Calculated properties

Formula  Space group  System  Functional  Remark  Activation energy of diffusion at a fixed vacancy concentration [eV]
molybdenum monocarbide (MoC)  P-6m2  vacancy-assisted Ca migration, on the Mo sublattice, in a pair with one Mo vacancy  RPBE on r²SCAN geometries  the same calculation in r2SCAN missed its lab check  2.24
titanium carbide (TiC)  Fm-3m  vacancy-assisted Cd migration, on the Ti sublattice, in a pair with one Ti vacancy  r2SCAN  this method missed its lab check; a lower path may be missing  2.01
ScAl  Pm-3m  vacancy-assisted Fe migration, on the Al sublattice, in a pair with one Al vacancy  PBEsol on r²SCAN geometries  the same calculation in r2SCAN missed its lab check; the whole cell distorts, so it may depend on the cell's size; an upper bound  2.61
TiSi  Pnma  La migration by the vacancy mechanism, on Si's site, paired with a vacancy of Si, axes b < c < a  optB86b-vdW on r²SCAN geometries  the same calculation in r2SCAN missed its lab check  0.80
NbC  Fm-3m  Pt migration by the vacancy mechanism, on C's site, paired with a vacancy of C  RPBE on r²SCAN geometries  the same calculation in r2SCAN missed its lab check; the ideal crystal is unstable in this method  2.85
iridium monosilicide (IrSi)  Pnma  vacancy-assisted Ag migration, substitutional on the Si site, paired with a Si vacancy, b < a < c setting  PBEsol on r²SCAN geometries  the same calculation in r2SCAN missed its lab check  0.68
ruthenium monosilicide (RuSi)  Pm-3m  vacancy-assisted Fe migration, on the Ru sublattice, in a pair with one Ru vacancy  RPBE on r²SCAN geometries  the same calculation in r2SCAN missed its lab check; an upper bound  3.46
zirconium disilicide (ZrSi2)  Cmcm  vacancy-assisted Be migration, on Si's site, paired with a Si vacancy, axes c < a < b  RPBE on r²SCAN geometries  the same calculation in r2SCAN missed its lab check  1.46
IrAl  Pm-3m  Re migration by the vacancy mechanism, on Ir's site, paired with a vacancy of Ir  PBEsol on r²SCAN geometries  the same calculation in r2SCAN missed its lab check; may not be converged with the cell's size; an upper bound  5.69
tungsten carbide (WC)  P-6m2  vacancy-assisted Fe migration, on the C sublattice, in a pair with one C vacancy  RPBE on r²SCAN geometries  the same calculation in r2SCAN missed its lab check; an upper bound; a lower path may be missing  1.64
zirconium nitride (ZrN)  Fm-3m  vacancy-assisted Rh migration, on the Zr sublattice, in a pair with one Zr vacancy  r2SCAN  this method missed its lab check  2.61
Ru2Al3  I4/mmm  vacancy-assisted Nb migration, on the Al sublattice, in a pair with one Al vacancy  optB86b-vdW on r²SCAN geometries  the same calculation in r2SCAN missed its lab check; a lower, disordered structure isn't counted; an upper bound  1.08
rhodium silicide (RhSi)  Pnma  vacancy-assisted Fe migration, substitutional on the Rh site, paired with a Rh vacancy, b < a < c setting  RPBE on r²SCAN geometries  the same calculation in r2SCAN missed its lab check; an upper bound  2.31
Ti2AlN  P6_3/mmc  vacancy-assisted In migration, on the Al sublattice, in a pair with one Al vacancy  PBEsol on r²SCAN geometries  the same calculation in r2SCAN missed its lab check  0.61
V2N  P-31m  Hf migration by the vacancy mechanism, on V's site, paired with a vacancy of V  PBEsol on r²SCAN geometries  the same calculation in r2SCAN missed its lab check  2.45
RuTi  Pm-3m  vacancy-assisted K migration, on the Ti sublattice, in a pair with one Ti vacancy  r2SCAN  this method missed its lab check; may not be converged with the cell's size; an upper bound  2.48